DFT results

* cubic CoSi (cobalt monosilicide) in P213, randomly placed interstitial N atoms, 6.2 per 100 lattice sites, begun with parallel moments: DFT (PBEsol) typical nearest-neighbor distance d(N–N) 3.19 angstrom, typical dNN(N→Co) 1.83 angstrom, typical dNN(N→Si) 1.72 angstrom, typical nearest-neighbor distance d(Co–Co) 2.65 angstrom, typical dNN(Co→Si) 2.28 angstrom, typical nearest-neighbor distance d(Si–Si) 2.64 angstrom